Computed values

According to r²SCAN, Ir4Zn2InSn intermetallic (P4/mmm) has a color coordinate L* of 76, a CIELAB a* (+ red, − green) of -3, a CIELAB yellow-blue coordinate b* of 4 and a C* (CIELAB color) of 5.